DFT results

B3 magnesium oxide / GW (G₀W₀@PBE) / computed band gap Eg: 5.8 eV [observed: MgO (rock salt, Fm-3m): band gap = 7.7 eV]
Ni2PtPd (C2/m), under biaxial strain of -3% in the (001) plane / WC / D(E) averaged from about 0.2 eV below to about 0.2 eV above EF: 1.440 states/eV per atom / Fermi velocity averaged over the Fermi surface: 2.644 10⁵ m/s / degree of spin polarisation around EF: -66.19 % / largest local spin magnetic moment μ_spin: 0.764 Bohr magnetons
BaSiSO6 (F-43m) / DFT-PBE (remark: doubtful) / D(E) averaged from about 0.2 eV below to about 0.2 eV above EF: 0.328 states/eV per atom
MgZnCu (Imma), uniaxial strain ∥ [100]: +2.4% / DFT (LDA) (remark: doubtful) / mean transverse strain ε_trans: -0.514 %
RuRhCo2 (P4/mmm) / DFT-PBEsol / heat of formation: 0.2 eV atom⁻¹
In2AlP3 (P-3m1), ordered, space group P3m1, 17% unlike pairs / DFT-PBE / D(E) averaged from about 0.4 eV below to about 0.4 eV above EF: 0.399 states/eV per atom / E_rel (reference: P-3m1 ordering, 33% unlike pairs): 4.734 meV/atom
sphalerite (zinc sulfide) / DFT-PBEsol / density: 4.226 g/cm3 / nearest-neighbor distance averaged over all atoms: 2.317 Å / lattice parameter a: 5.350 Å / average S-site bond length (4 nearest neighbors): 2.317 Å [observed: density = 4.088 g/cm³ (cubic, single crystal, 298 K), a = 5.409 Å (zincblende, pure end member of linear composition fit)]
NaBiS2 (sodium bismuth sulfide) (P4/mmm), under 2 GPa pressure / DFT (r2SCAN) / lattice parameter a: 4.017 Å / unit-cell parameter c: 5.480 Å / density: 5.560 g/cm3 / nearest-neighbor distance averaged over all atoms: 2.740 Å / shortest Na–neighbor distance in the first coordination shell: 2.740 Å / first-shell Na bond distance (max.): 2.841 Å